Simulation summary

1. glassy Te0.5Sb0.36Ge0.14: r²SCAN+rVV10 (remark: a learned potential made the glass; this method failed its lab check; its conductivities tend to be low) thermal conductivity at 300 K from Allen-Feldman theory 0.154 W/(m K), 300 K thermal diffusivity 0.129 mm²/s
2. glassy GeSiOx (Ge:Si = 58:42): r²SCAN+rVV10 (remark: a learned potential made the glass; this method failed its lab check; its conductivities tend to be low) thermal conductivity at 300 K from Allen-Feldman theory 0.640 W/(m K), 300 K thermal diffusivity 0.366 mm²/s
3. amorphous Ge46Si17Se27Te10: r²SCAN+rVV10 (remark: a learned potential made the glass; this method failed its lab check; its conductivities tend to be low) thermal conductivity at 300 K from Allen-Feldman theory 0.210 W/(m K), 300 K thermal diffusivity 0.145 mm²/s
4. glassy Ti0.51Pb0.4Nb0.09Ox: r²SCAN+rVV10 (remark: a learned potential made the glass; this method failed its lab check; its conductivities tend to be low) thermal conductivity at 300 K from Allen-Feldman theory 0.659 W/(m K), 300 K thermal diffusivity 0.299 mm²/s
5. glassy Si0.46B0.3P0.24Ox: r²SCAN+rVV10 (remark: a learned potential made the glass; this method failed its lab check; its conductivities tend to be low) thermal conductivity at 300 K from Allen-Feldman theory 0.752 W/(m K), 300 K thermal diffusivity 0.442 mm²/s
6. glassy Te0.52As0.48: r²SCAN+rVV10 (remark: a learned potential made the glass; this method failed its lab check; its conductivities tend to be low) thermal conductivity at 300 K from Allen-Feldman theory 0.132 W/(m K), 300 K thermal diffusivity 0.105 mm²/s
7. glassy La0.5Zr0.4Hf0.1Ox: r²SCAN+rVV10 (remark: a learned potential made the glass; this method failed its lab check; its conductivities tend to be low) thermal conductivity at 300 K from Allen-Feldman theory 0.802 W/(m K), 300 K thermal diffusivity 0.351 mm²/s
8. amorphous Si53B34H13 at 2.191 g/cm³: r²SCAN+rVV10 (remark: a learned potential made the glass; this method failed its lab check; its conductivities tend to be low) thermal conductivity at 300 K from Allen-Feldman theory 0.631 W/(m K), 300 K thermal diffusivity 0.341 mm²/s
9. glassy Se0.77Si0.23: r²SCAN+rVV10 (remark: a learned potential made the glass; this method failed its lab check; its conductivities tend to be low) thermal conductivity at 300 K from Allen-Feldman theory 0.139 W/(m K), 300 K thermal diffusivity 0.116 mm²/s
10. amorphous Si59Al41 oxide: r²SCAN+rVV10 (remark: a learned potential made the glass; this method failed its lab check; its conductivities tend to be low) thermal conductivity at 300 K from Allen-Feldman theory 0.930 W/(m K), 300 K thermal diffusivity 0.511 mm²/s
11. glassy S0.39Sb0.38Ge0.23: r²SCAN+rVV10 (remark: a learned potential made the glass; this method failed its lab check; its conductivities tend to be low) thermal conductivity at 300 K from Allen-Feldman theory 0.173 W/(m K), 300 K thermal diffusivity 0.122 mm²/s
12. glassy Pb0.5Bi0.2Ba0.1Te0.2Ox: r²SCAN+rVV10 (remark: a learned potential made the glass; this method failed its lab check; its conductivities tend to be low) thermal conductivity at 300 K from Allen-Feldman theory 0.303 W/(m K), 300 K thermal diffusivity 0.173 mm²/s
13. amorphous In79Mg21 oxide: r²SCAN+rVV10 (remark: a learned potential made the glass; this method failed its lab check; its conductivities tend to be low) thermal conductivity at 300 K from Allen-Feldman theory 0.808 W/(m K), 300 K thermal diffusivity 0.320 mm²/s
14. amorphous Y53Lu27Hf20 oxide: r²SCAN+rVV10 (remark: a learned potential made the glass; this method failed its lab check; its conductivities tend to be low) thermal conductivity at 300 K from Allen-Feldman theory 0.796 W/(m K), 300 K thermal diffusivity 0.337 mm²/s
15. amorphous Si91Sr9 oxide: r²SCAN+rVV10 (remark: a learned potential made the glass; this method failed its lab check; its conductivities tend to be low) thermal conductivity at 300 K from Allen-Feldman theory 0.845 W/(m K), 300 K thermal diffusivity 0.496 mm²/s
16. glassy S0.43Se0.38Sb0.19: r²SCAN+rVV10 (remark: a learned potential made the glass; this method failed its lab check; its conductivities tend to be low) thermal conductivity at 300 K from Allen-Feldman theory 0.141 W/(m K), 300 K thermal diffusivity 0.106 mm²/s